[r2SCAN] CaPbSn2O6 (P4/mmm) (remark: doubtful): m_h* (harmonic average over directions) = 1.707 mₑ
[LDA] Sc2Ge2Se5 (P-3m1): m_h* (harmonic average over directions) = 0.663 mₑ